formula & symmetry & system & method & remark & specific surface energy [J m⁻²] \\
\hline
Pt7Ag6 & R-3m & (10-11) surface, 9.0 Å film & HISS & doubtful: it includes the strain energy of another functional's geometry & 1.26 \\
IrAsTe & Pca21 & (010) surface, 6.2 Å film & MACE-MPA-0+D3(BJ) (machine-learned potential) & - & 1.31 \\